Task: estimate the r²SCAN result for NiPdTe3 (Cmc21).
Answer: product of resistivity and electron mean free path along the least favourable axis 31.4 ×10⁻¹⁶ Ω m²

Q: What does r2SCAN+rVV10 give for RhSe (Cmcm)?
A: The perceptual lightness L* is 68, the CIELAB a* is -4, the b* value is -5 and the metric chroma C*ab is 6.

Q: What does r²SCAN give for Na4(SeO4)2·3H2O (Fdd2)?
A: The 11 component of the elastic stiffness tensor in Voigt notation is 70.5 GPa, the 12 component of the elastic stiffness tensor in Voigt notation is 24.7 GPa, the 13 component of the elastic stiffness tensor in Voigt notation is 27.2 GPa, the 22 component of the elastic stiffness tensor in Voigt notation is 47.1 GPa, the 23 component of the elastic stiffness tensor in Voigt notation is 21.3 GPa and the 33 component of the elastic stiffness tensor in Voigt notation is 49.5 GPa.

Q: What does r²SCAN give for SrNiIrB2 (I-4m2) (remark: metallic, and in good metals electrons carry most of the heat)?
A: The K/μ is 1.44, the vl is 4.97 km s⁻¹, the transverse sound velocity is 2.98 km s⁻¹, the mean sound speed is 3.30 km s⁻¹, the TD is 399 K and the minimum lattice contribution to the thermal conductivity is 1.0 W/m·K.